| formula | system | method | remark | Fermi-contact hyperfine coupling a for silicon-29 [MHz] | anisotropic ²⁹Si hyperfine constant b (A∥ = a + 2b) [MHz] |
|---|---|---|---|---|---|
| elemental silicon-I | point defect Sc_{Si}, charge 0, spin 1/2, about Cs symmetry, nucleus: Si with 3 Si at 2.32 Å and 1 Sc at 2.67 Å, with the most spin | PBEsol on HSE06 geometries | sensitive to the k-mesh; rough, as it's sensitive to the k-mesh; the isotropic part lacks core polarization | -33.7 | -25.3 |